According to transition-state theory on r2SCAN+rVV10, the reaction Ru(EtCp)2 → C14H17Ru* + H* (by C-H scission; Ru(EtCp)2 = bis(ethylcyclopentadienyl)ruthenium) at a full inhibitor layer of 3-hexyne (bound by hexyne → C6H9* + ½ H2; 3.2 per nm²), less one molecule per cell, on bare Ru(0001) surface (cell footprint 1.57 nm², gas pressure set to 10 Pa) (remark: not checked against measurements; with estimated vibrations) has an Arrhenius activation energy at 250 °C, relative to the adsorbed state of 0.56 eV, a log10 of the attempt frequency for reaction from the adsorbed state in s⁻¹ at 250 °C of 12.8, a log k (base 10, k in s⁻¹) for the surface reaction from the adsorbed state at 250 °C of 7.4, a log10 of the reverse rate constant in s⁻¹ at 250 °C of 7.8 and a lg of the reactive collision probability at the surface at 250 °C of -4.6.
At the transition-state theory on r2SCAN+rVV10 level, the reaction O-H* + Mo(PhEt)2 → O-Mo(PhEt)(PhEt·H)* (Mo(PhEt)2 = bis(ethylbenzene)molybdenum) at a full inhibitor layer of (dimethylamino)trimethylsilane (bound by SiMe3(NMe2) + H* → SiC3H9* + C2H7N; 2.8 per nm²) on amorphous SiO2 with 4.1 OH per nm² (1.45 nm² cell, gas at 10 Pa) (remark: not checked against measurements; a spectator ligand has slipped on or left its metal; an unconfirmed saddle; one patch of a glass that a learned potential made; the slab has a lower form; with estimated vibrations) shows an Arrhenius activation energy at 250 °C, relative to the adsorbed state of 3.57 eV, a log10 of the attempt frequency for reaction from the adsorbed state in s⁻¹ at 250 °C of 12.7, a log k (base 10, k in s⁻¹) for the surface reaction from the adsorbed state at 250 °C of -21.6, a log10 of the reverse rate constant in s⁻¹ at 250 °C of 9.6 and a log₁₀ of the forward reaction rate per surface site (s⁻¹) at 250 °C, back reaction ignored of -30.1.
At the transition-state theory on rev-vdW-DF2//r2SCAN+rVV10 level, the reaction Ru(EtCp)* + H2 → RuH(EtCp)* + H* (with that H on an atom that held the fragment) on amorphous Si3N4 with 4.3 NH2 and 4.3 NH per nm², carrying the product of N-H* + Ru(EtCp)(dmpd) → N-Ru(EtCp)* + Hdmpd (cell footprint 1.16 nm², gas pressure set to 10 Pa) (remark: not checked against measurements; a higher saddle may lie on the way; an unconfirmed saddle; from a constrained structure, not a true saddle; includes a rearrangement of the surface; its edge-sharing tetrahedra may be unusually reactive; one patch of a glass that a learned potential made; the precursor's own reaction is doubtful; the reference surface relaxed to a lower form; the slab has a lower form) shows an Arrhenius activation energy at 250 °C, relative to the adsorbed state of 0.94 eV, a log k (base 10, k in s⁻¹) for the surface reaction from the adsorbed state at 250 °C of 3.9 and a log₁₀ of the forward reaction rate per surface site (s⁻¹) at 250 °C, back reaction ignored of -5.1.
According to transition-state theory on r2SCAN+rVV10, the reaction [CH3S]* + MoCl5 → Cl* + [CH3S]MoCl4 at a full inhibitor layer of methanethiol (bound by MeSH → CH3S* + ½ H2; 8.1 per nm²), less one molecule per cell, on bare W(110) (1.48 nm² cell, gas at 10 Pa) (remark: not checked against measurements; each molecule is taken to wait as the bound ion; from a constrained structure, not a true saddle; the adsorbed precursor is ionized, so this holds only at about one per cell; the products lie above the transition state; the reference layer relaxed to a lower form; with estimated vibrations) has an Arrhenius activation energy at 400 °C, relative to the adsorbed state of 1.43 eV, a log10 of the attempt frequency for reaction from the adsorbed state in s⁻¹ at 400 °C of 11.4 and a log k (base 10, k in s⁻¹) for the surface reaction from the adsorbed state at 400 °C of 0.7.
At the transition-state theory on optB88-vdW//r2SCAN+rVV10 level, the reaction Hf(NMe2)4 → C8H23HfN4* + H* (by C-H scission, on the surface's metal atoms; Hf(NMe2)4 = tetrakis(dimethylamido)hafnium) at a full inhibitor layer of bis(dimethylamino)dimethylsilane (bound by SiMe2(NMe2)2 → SiC4H12N* + C2H6N*; 1.1 per nm²), less one molecule per cell, on clean TiN (100) facet (cell footprint 1.78 nm², gas pressure set to 10 Pa) (remark: not checked against measurements; with estimated vibrations) shows an Arrhenius activation energy at 250 °C, relative to the adsorbed state of 2.48 eV, a log k (base 10, k in s⁻¹) for the surface reaction from the adsorbed state at 250 °C of -10.8 and a lg of the reactive collision probability at the surface at 250 °C of -7.0.
At the transition-state theory on HSE06-D3(BJ)//r2SCAN+rVV10 level, the reaction C4H12NOSi* + H2O → C4H13NOSi + OH* at a full inhibitor layer of bis(dimethylamino)dimethylsilane (bound by SiMe2(NMe2)2 + H* → SiC4H12N* + C2H7N; 1.7 per nm²) on amorphous HfO2 with 6.7 OH per nm² (1.19 nm² cell, gas at 10 Pa) (remark: r2SCAN+rVV10 missed its lab check on layers' densities and losses; one patch of a glass that a learned potential made) shows an Arrhenius activation energy at 250 °C, relative to the adsorbed state of 0.55 eV, a log k (base 10, k in s⁻¹) for the surface reaction from the adsorbed state at 250 °C of 6.5, a log10 of the reverse rate constant in s⁻¹ at 250 °C of 12.9, an Arrhenius desorption energy E_des of the gaseous product, T = 250 °C of 1.05 eV, a decadic logarithm of the rate constant for release of the gaseous product from the surface in s⁻¹ at 250 °C of 9.1 and a lg of the reactive collision probability at the surface at 250 °C of -8.1.
At the transition-state theory on optB88-vdW//r2SCAN+rVV10 level, the reaction Ru(EtCp)(dmpd) → C14H19Ru* + H* (by C-H scission; Ru(EtCp)(dmpd) = (2,4-dimethylpentadienyl)(ethylcyclopentadienyl)ruthenium) on bare Cu(111) surface (cell footprint 0.88 nm², gas pressure set to 10 Pa) (remark: r2SCAN+rVV10 missed its lab check on sticking probabilities; crowded by its periodic images) shows an Arrhenius activation energy at 250 °C, relative to the adsorbed state of 1.18 eV, a log k (base 10, k in s⁻¹) for the surface reaction from the adsorbed state at 250 °C of 1.1, a log10 of the reverse rate constant in s⁻¹ at 250 °C of 5.9 and a lg of the reactive collision probability at the surface at 250 °C of -5.6.
At the transition-state theory on rev-vdW-DF2//r2SCAN+rVV10 level, the reaction [CH3O3S]* + Mo(CO)6 → [CH3O3S]Mo(CO)5* + CO at a full inhibitor layer of methanesulfonic acid (bound by MeSO3H + OH* → CH3SO3* + H2O; 3.6 per nm²), less one molecule per cell, on amorphous Al2O3 surface bearing 7.2 OH groups per nm² (cell footprint 1.11 nm², gas pressure set to 10 Pa) (remark: not checked against measurements; one patch of a glass that a learned potential made; the slab has a lower form; with estimated vibrations) shows an Arrhenius activation energy at 250 °C, relative to the adsorbed state of 1.39 eV, a log k (base 10, k in s⁻¹) for the surface reaction from the adsorbed state at 250 °C of -0.6, a log10 of the reverse rate constant in s⁻¹ at 250 °C of 8.2 and a lg of the reactive collision probability at the surface at 250 °C of -13.1.
According to transition-state theory on r2SCAN+rVV10, the reaction Ru(dmbd)(CO)3 → C9H9O3Ru* + H* (by C-H scission; Ru(dmbd)(CO)3 = tricarbonyl(2,3-dimethylbutadiene)ruthenium) on bare Pt(111) surface (cell footprint 1.07 nm², gas pressure set to 10 Pa) (remark: this method missed its lab check on sticking probabilities; its electronic state is in doubt; the adsorbed molecule has a nearly broken bond; with estimated vibrations) has an Arrhenius activation energy at 250 °C, relative to the adsorbed state of 0.48 eV, a log10 of the attempt frequency for reaction from the adsorbed state in s⁻¹ at 250 °C of 12.9 and a log k (base 10, k in s⁻¹) for the surface reaction from the adsorbed state at 250 °C of 8.3.